Simulation summary

Task: estimate the one-shot HSE06 on r²SCAN+rVV10 orbitals and geometries result for a free-standing (112) slab of tetragonal (P42/nmc) Hf0.5Zr0.5O2 with 8 cation layers (3 HF adsorbed on each side of the slab per 37 Å² cell, Hf and Zr on alternating planes, indexed to a 3.6 × 3.6 × 5.2 Å bulk cell) (remark: not checked against measurements; it may have no barrier to the lower form; only metastable).
Answer: surface energy (mean of both faces, relative to the crystal and free HF at 0 K) -0.9 J/m2 and energy relative to the bulk monoclinic (P21/c) phase and free HF at 0 K -143.4 meV per cation

Q: What does HSE06 on r²SCAN+rVV10 geometries give for a polar o-phase (Pca21) HfO2 (010) film with 6 layers of metal ions and vacuum on both sides (2 by 1 cell, nothing adsorbed on either side, c is the polar direction) (remark: not checked against measurements)?
A: The surface energy (mean of both faces) is 1.7 J/m2, the energy relative to the bulk monoclinic (P21/c) phase is 540.7 meV per cation, the energy of the crystal that it was cut from relative to the bulk monoclinic (P21/c) phase is 72.4 meV per cation and the magnitude of the difference between its faces' vacuum levels is 0.03 eV.

Task: estimate the PBEsol on r²SCAN+rVV10 geometries result for a slab model of the monoclinic ZrO2 (001) surface (P21/c, free-standing, 2 cation layers) (without adsorbed species) (remark: not checked against measurements; it may have no barrier to the lower form; only metastable).
Answer: surface energy (mean of both faces) 1.7 J/m2, energy relative to the bulk monoclinic (P21/c) phase 1446.8 meV per cation and magnitude of the difference between its faces' vacuum levels 0.04 eV